Computed values

compound	symmetry	system	method	separation of the tungsten–carbon neighbours most extended by the load at 0% applied tensile strain [angstrom]	separation of the tungsten–carbon neighbours most extended by the load at 1% applied tensile strain [angstrom]	separation of the tungsten–carbon neighbours most extended by the load at 2.5% applied tensile strain [angstrom]	separation of the tungsten–carbon neighbours most extended by the load at 5% applied tensile strain [angstrom]	separation of the tungsten–carbon neighbours most extended by the load at 7.5% applied tensile strain [angstrom]	separation of the tungsten–carbon neighbours most extended by the load at 10% applied tensile strain [angstrom]
WC	P$\bar{6}$m2	WC-type, [0001] tension under a constant hydrostatic tensile stress of 2 GPa, other stress components relaxed, stress and strain relative to the hydrostatic state	DFT-r2SCAN	2.203	2.210	2.221	2.239	2.259	2.279